Relaxed structures from a DFT study of the aqueous cleavage of the Ge-Si bond of GeH2(SiH3)-SiH3 (a cluster model of SiGe) by HF2⁻; 1 further explicit water

They can include metastable forms and fragments. Learned potentials proposed many of the starting structures.

The reactants' complex (2 F, 1 Ge, 11 H, 1 O and 2 Si atoms, charge -1, singlet), relaxed in B3LYP-D4 in a continuum of water:
17
pbc="F F F"
Si 1.722 1.227 0.735
Ge -0.026 -0.106 1.669
Si -2.149 -0.014 0.578
F -0.442 1.627 -1.752
F 0.217 -0.316 -2.798
O 0.824 -2.479 -1.431
H 2.885 1.194 1.664
H 2.173 0.702 -0.576
H 1.299 2.643 0.589
H -0.223 0.321 3.144
H 0.446 -1.581 1.706
H -2.115 -0.676 -0.748
H -2.615 1.387 0.428
H -3.141 -0.735 1.423
H -0.138 0.727 -2.229
H 0.586 -1.642 -1.908
H 0.698 -2.277 -0.493

The products' complex (2 F, 1 Ge, 11 H, 1 O and 2 Si atoms, charge -1, singlet), relaxed in B3LYP-D4 in a continuum of water:
17
pbc="F F F"
Si -0.757 -1.812 -0.703
Ge 1.439 -0.882 -0.724
Si -0.957 2.44 -0.395
F 1.539 -1.514 1.244
F 1.379 -0.296 -2.576
O 0.172 -0.202 3.057
H -1.564 -1.189 0.378
H -1.473 -1.617 -1.992
H -0.676 -3.272 -0.433
H 2.675 -1.757 -0.99
H 1.694 0.548 -0.218
H -1.193 1.322 -1.339
H 0.308 3.13 -0.747
H -2.085 3.401 -0.478
H 0.682 -0.688 2.357
H -0.317 0.478 2.571
H -0.867 1.91 0.987
